Calculated properties

We ran DFT (PBEsol) on orthorhombic PtCs2As2 in Cmcm, No. 63 (remark: doubtful) and found that its CBM effective mass is 0.63 m_e.